Compound & System & Functional & Remark & Result \\
\hline
polar orthorhombic HfO$_{2}$ (space group 29) with a cation-site Ti fraction of 12.5% & (001) film, -2% biaxial strain, Hf$_{28}$Ti$_{4}$O$_{64}$ SQS cell, homogeneous polarization switching via the tetragonal phase & LDA & not checked against measurements; the tetragonal structure is distorted & switching barrier 98.3 meV per formula unit; energy of the reversed state relative to the start, with the dopants left in place 1.8 meV per formula unit; spontaneous polarization (half the charge switched along c) 65.1 μC/cm² \\
clean Ta(110) & N atom (in C6H18N3Si; bonded to 2 C and Si, and to Ta of the surface; one of 2 alike) of reacted SiH(NMe2)3 (split into C6H18N3Si (on Ta) and H (on Ta)), coverage 0.81 × 10¹⁴ cm⁻² & PBEsol ΔSCF on r²SCAN+rVV10 geometries & its lab check passed, but had no case like this; other products may be lower & core-level N 1s binding energy (from the Fermi level, calibrated to one measured line) 399.22 eV \\
amorphous SiO$_{2}$ on an amorphous InGaZnO$_{4}$ substrate (structural model 2) & In atom (bonded to 1 H at 1.91 Å and 5 O at 2.08 to 2.37 Å; bonded to the added H; 2.6 Å into the amorphous InGaZnO4 from the interface) at an O vacancy with added H (charge +1; 1.0 Å into the amorphous InGaZnO4 from the interface) in a stack & r²SCAN ΔSCF on HSE06 geometries & atoms' shifts narrowly missed their lab check; one small model of the interface; includes a wider rearrangement of the stack & core-level In 3d binding-energy shift (relative to the mean line inside the amorphous InGaZnO4 without the defect) 0.45 eV \\
dimer-reconstructed diamond(100)-(2×1) capped with one H per dimer atom & etch step (*C)2(*CH)CH + HCl(g) → (*C)2CHCl + *CH2 (HCl breaking the C-C dimer bond), periodic slab with a lateral area of 1.01 nm² & HSE06-D3(BJ)//r²SCAN+rVV10 with a ωB97M-V cluster correction & r2SCAN+rVV10 missed its lab check on barriers; a higher saddle may lie on the way; the saddle covers only a later part of the step & activation barrier (from the adsorbed state) 2.34 eV; transition-state energy (relative to the separated reactants) 2.18 eV; overall barrier (largest rise from any state to a later one) 2.34 eV \\